{"formula": "Fe₆Ge₂P", "sg": "P6̄2m, #189", "xc": "r2SCAN", "ρ_calc [g/cm3]": 7.88, "decomposition energy ΔEd (compound minus competing phases) [meV per atom]": 48, "atomisation energy per atom [eV atom⁻¹]": 4.46, "Fermi-level density of states [per eV per atom]": 0.50}